Simulation summary

InTaO4 in Cmmm by DFT (r2SCAN) => Pugh's ratio B/G 2.31, compressional wave velocity 6.24 km/s, transverse elastic wave velocity vt 3.27 km/s, mean sound speed 3.66 km/s, Debye temperature 471 K, minimum lattice thermal conductivity 1.3 W/m-K
ScZr2Ru4Al in R-3m by DFT (r2SCAN) (remark: metallic, and in good metals electrons carry most of the heat) => Pugh's ratio B/G 2.30, compressional wave velocity 5.88 km/s, transverse elastic wave velocity vt 3.09 km/s, mean sound speed 3.45 km/s, Debye temperature 408 K, minimum lattice thermal conductivity 1.1 W/m-K
Sc3RuGaAl2Ge2 in Amm2 by DFT (r2SCAN) (remark: metallic, and in good metals electrons carry most of the heat) => Pugh's ratio B/G 1.44, compressional wave velocity 6.31 km/s, transverse elastic wave velocity vt 3.79 km/s, mean sound speed 4.19 km/s, Debye temperature 482 K, minimum lattice thermal conductivity 1.2 W/m-K
AsI3 in R-3 by r²SCAN+rVV10 => Pugh's ratio B/G 1.02, compressional wave velocity 2.06 km/s, transverse elastic wave velocity vt 1.34 km/s, mean sound speed 1.47 km/s, Debye temperature 131 K, minimum lattice thermal conductivity 0.23 W/m-K
Sm3InN in Pm-3m by DFT (r2SCAN) (remark: metallic, and in good metals electrons carry most of the heat) => Pugh's ratio B/G 1.39, compressional wave velocity 4.60 km/s, transverse elastic wave velocity vt 2.79 km/s, mean sound speed 3.08 km/s, Debye temperature 318 K, minimum lattice thermal conductivity 0.68 W/m-K
Co5Ga6 in Immm by DFT (r2SCAN) (remark: metallic, and in good metals electrons carry most of the heat) => Pugh's ratio B/G 1.93, compressional wave velocity 5.45 km/s, transverse elastic wave velocity vt 3.02 km/s, mean sound speed 3.36 km/s, Debye temperature 433 K, minimum lattice thermal conductivity 1.2 W/m-K
Zr2NiIr3Si4 in P-4m2 by DFT (r2SCAN) (remark: metallic, and in good metals electrons carry most of the heat) => Pugh's ratio B/G 3.42, compressional wave velocity 5.36 km/s, transverse elastic wave velocity vt 2.46 km/s, mean sound speed 2.77 km/s, Debye temperature 332 K, minimum lattice thermal conductivity 0.93 W/m-K
BaC8 in Fddd by DFT (r2SCAN) (remark: metallic, and in good metals electrons carry most of the heat) => Pugh's ratio B/G 1.57, compressional wave velocity 8.67 km/s, transverse elastic wave velocity vt 5.08 km/s, mean sound speed 5.64 km/s, Debye temperature 727 K, minimum lattice thermal conductivity 2.0 W/m-K
C18H12O14Y2 in P-1 by r²SCAN+rVV10 => Pugh's ratio B/G 2.55, compressional wave velocity 4.91 km/s, transverse elastic wave velocity vt 2.49 km/s, mean sound speed 2.79 km/s, Debye temperature 378 K, minimum lattice thermal conductivity 1.1 W/m-K
Na3As in P6_3/mmc by DFT (r2SCAN) => Pugh's ratio B/G 1.58, compressional wave velocity 4.35 km/s, transverse elastic wave velocity vt 2.55 km/s, mean sound speed 2.83 km/s, Debye temperature 289 K, minimum lattice thermal conductivity 0.62 W/m-K
CaMnPH in P4/nmm by DFT (r2SCAN) => Pugh's ratio B/G 1.32, compressional wave velocity 5.75 km/s, transverse elastic wave velocity vt 3.53 km/s, mean sound speed 3.90 km/s, Debye temperature 462 K, minimum lattice thermal conductivity 1.1 W/m-K
ordered In0.75Ga1.25O3 in Ia-3d by DFT (r2SCAN) => Pugh's ratio B/G 2.27, compressional wave velocity 6.36 km/s, transverse elastic wave velocity vt 3.35 km/s, mean sound speed 3.75 km/s, Debye temperature 500 K, minimum lattice thermal conductivity 1.5 W/m-K
La4PNSe2 in P2/m by r²SCAN+rVV10 (remark: metallic, and in good metals electrons carry most of the heat) => Pugh's ratio B/G 1.84, compressional wave velocity 4.87 km/s, transverse elastic wave velocity vt 2.73 km/s, mean sound speed 3.04 km/s, Debye temperature 308 K, minimum lattice thermal conductivity 0.66 W/m-K
BaTl3 in Cmcm by DFT (r2SCAN) (remark: metallic, and in good metals electrons carry most of the heat) => Pugh's ratio B/G 2.34, compressional wave velocity 2.25 km/s, transverse elastic wave velocity vt 1.17 km/s, mean sound speed 1.31 km/s, Debye temperature 122 K, minimum lattice thermal conductivity 0.25 W/m-K
CoIrF6 in R-3 by r²SCAN+U => Pugh's ratio B/G 1.48, compressional wave velocity 3.44 km/s, transverse elastic wave velocity vt 2.05 km/s, mean sound speed 2.27 km/s, Debye temperature 292 K, minimum lattice thermal conductivity 0.78 W/m-K
Sr3Mg2In in P-3m1 by DFT (r2SCAN) (remark: metallic, and in good metals electrons carry most of the heat) => Pugh's ratio B/G 1.66, compressional wave velocity 3.60 km/s, transverse elastic wave velocity vt 2.08 km/s, mean sound speed 2.31 km/s, Debye temperature 210 K, minimum lattice thermal conductivity 0.40 W/m-K
Cu2AuAl in Pmmn by DFT (r2SCAN) (remark: metallic, and in good metals electrons carry most of the heat) => Pugh's ratio B/G 3.14, compressional wave velocity 4.51 km/s, transverse elastic wave velocity vt 2.13 km/s, mean sound speed 2.40 km/s, Debye temperature 299 K, minimum lattice thermal conductivity 0.86 W/m-K
LaYCu2Ga2 in P-3m1 by DFT (r2SCAN) (remark: metallic, and in good metals electrons carry most of the heat) => Pugh's ratio B/G 2.10, compressional wave velocity 4.45 km/s, transverse elastic wave velocity vt 2.40 km/s, mean sound speed 2.68 km/s, Debye temperature 291 K, minimum lattice thermal conductivity 0.68 W/m-K
ordered W0.25Mo0.75Se2 in P-6m2 by r²SCAN+rVV10 => Pugh's ratio B/G 1.42, compressional wave velocity 3.64 km/s, transverse elastic wave velocity vt 2.19 km/s, mean sound speed 2.42 km/s, Debye temperature 263 K, minimum lattice thermal conductivity 0.59 W/m-K
C12H10Eu2O16 in P-1 by r²SCAN+rVV10 => Pugh's ratio B/G 2.14, compressional wave velocity 4.94 km/s, transverse elastic wave velocity vt 2.65 km/s, mean sound speed 2.96 km/s, Debye temperature 408 K, minimum lattice thermal conductivity 1.2 W/m-K
Cu2AlSeS2 in Cc by DFT (r2SCAN) (remark: metallic, and in good metals electrons carry most of the heat) => Pugh's ratio B/G 2.89, compressional wave velocity 5.23 km/s, transverse elastic wave velocity vt 2.55 km/s, mean sound speed 2.86 km/s, Debye temperature 319 K, minimum lattice thermal conductivity 0.80 W/m-K
FeIn(AsO4)2 in I-4m2 by r²SCAN+U => Pugh's ratio B/G 2.51, compressional wave velocity 6.75 km/s, transverse elastic wave velocity vt 3.44 km/s, mean sound speed 3.86 km/s, Debye temperature 510 K, minimum lattice thermal conductivity 1.5 W/m-K
Pr2AuP3 in Pnma by DFT (r2SCAN) (remark: metallic, and in good metals electrons carry most of the heat) => Pugh's ratio B/G 1.91, compressional wave velocity 4.35 km/s, transverse elastic wave velocity vt 2.41 km/s, mean sound speed 2.69 km/s, Debye temperature 284 K, minimum lattice thermal conductivity 0.64 W/m-K
MgFe(SeO4)2 in I-4m2 by r²SCAN+U => Pugh's ratio B/G 2.78, compressional wave velocity 5.66 km/s, transverse elastic wave velocity vt 2.79 km/s, mean sound speed 3.13 km/s, Debye temperature 411 K, minimum lattice thermal conductivity 1.2 W/m-K
Hf4FeNi in I422 by DFT (r2SCAN) (remark: metallic, and in good metals electrons carry most of the heat) => Pugh's ratio B/G 4.39, compressional wave velocity 3.59 km/s, transverse elastic wave velocity vt 1.50 km/s, mean sound speed 1.70 km/s, Debye temperature 193 K, minimum lattice thermal conductivity 0.53 W/m-K
IrPTe in P2_13 by DFT (r2SCAN) => Pugh's ratio B/G 1.48, compressional wave velocity 5.53 km/s, transverse elastic wave velocity vt 3.30 km/s, mean sound speed 3.65 km/s, Debye temperature 410 K, minimum lattice thermal conductivity 0.96 W/m-K
Sr2PdCuIn4 in Amm2 by DFT (r2SCAN) (remark: metallic, and in good metals electrons carry most of the heat) => Pugh's ratio B/G 1.83, compressional wave velocity 3.52 km/s, transverse elastic wave velocity vt 1.98 km/s, mean sound speed 2.20 km/s, Debye temperature 225 K, minimum lattice thermal conductivity 0.49 W/m-K
LaAgIn in Imm2 by DFT (r2SCAN) (remark: metallic, and in good metals electrons carry most of the heat) => Pugh's ratio B/G 2.25, compressional wave velocity 3.56 km/s, transverse elastic wave velocity vt 1.88 km/s, mean sound speed 2.10 km/s, Debye temperature 210 K, minimum lattice thermal conductivity 0.46 W/m-K
Mg8IrIn2 in Immm by DFT (r2SCAN) (remark: metallic, and in good metals electrons carry most of the heat) => Pugh's ratio B/G 1.85, compressional wave velocity 4.39 km/s, transverse elastic wave velocity vt 2.46 km/s, mean sound speed 2.74 km/s, Debye temperature 295 K, minimum lattice thermal conductivity 0.68 W/m-K
CaCu3V4O12 in R-3 by r²SCAN+U => Pugh's ratio B/G 1.89, compressional wave velocity 8.47 km/s, transverse elastic wave velocity vt 4.72 km/s, mean sound speed 5.25 km/s, Debye temperature 734 K, minimum lattice thermal conductivity 2.2 W/m-K
SbS in P-3m1 by r²SCAN+rVV10 => Pugh's ratio B/G 1.80, compressional wave velocity 3.45 km/s, transverse elastic wave velocity vt 1.95 km/s, mean sound speed 2.17 km/s, Debye temperature 218 K, minimum lattice thermal conductivity 0.47 W/m-K
Lu3Cu4Ge4 in Immm by DFT (r2SCAN) (remark: metallic, and in good metals electrons carry most of the heat) => Pugh's ratio B/G 1.50, compressional wave velocity 4.70 km/s, transverse elastic wave velocity vt 2.79 km/s, mean sound speed 3.09 km/s, Debye temperature 361 K, minimum lattice thermal conductivity 0.88 W/m-K